{"formula": "amorphous InGaZnO4 of low density (5.53 g/cm³)", "case": "In atom (bonded to 5 O; 3.64 Å from the defect) at an O vacancy (charge 0; the missing O was bonded to 1 In, 1 Ga and 1 Zn; nearest metals Ga at 1.6 Å, In at 1.8 Å, Zn at 1.9 Å, Zn at 3.1 Å and Zn at 3.1 Å)", "xc": "HSE06 on r2SCAN geometries", "remark": "such values missed their lab check, which had only other elements; a learned potential made the glass; includes a lasting rearrangement of the glass", "¹¹⁵In C_Q [MHz]": 196}